Simulation summary

Within HSE, the (110) RuPtNiAl₃ surface (P4mm) (6.4 Å thin film) is found to have a calculated band gap Eg of 0.00 eV.